Q: What does PBEsol give for magnesium as a solute on the (111) face of Cu (Fm-3m) (unreconstructed, with the A step (close-packed, with a square microfacet), on the vicinal (557) surface with terraces 12.4 Å wide, one Mg per 7.6 Å of step, with Mg as an adatom on the terrace, in an hcp hollow)?
A: The vertical distance above the unrelaxed terrace plane is 2.01 Å and the minimum Mg-Cu distance is 2.54 Å.